Computed values

crystal & symmetry & system & theory & remark & bulk modulus [GPa] \\
\hline
PtCo₂Fe₄Mn & I4/mmm & - & r²SCAN & - & 170 \\
Bi₂NiRuZr₂ & I4̄2d & - & SevenNet-0 (machine-learned potential) & - & 114 \\
VTi₃C₄ & Cmmm & - & GFN1-xTB (tight binding) & - & 262 \\
Ga₅N₂P₂Sb & R3m & - & SevenNet-0 (machine-learned potential) & - & 60 \\
IrLiSe₂ & P3̄m1 & at 4 GPa & GGA-PBEsol & - & 87 \\
Mn₂HgMgTe₄ & R3m & - & MACE-MPA-0 (machine-learned potential) & not the ground state & 40 \\
Zr₃HfSb₂P₂ & P3m1 & - & GGA-PBEsol & - & 126 \\
CoNiGeSi3 & R3m & - & MACE-MPA-0 (machine-learned potential) & - & 158 \\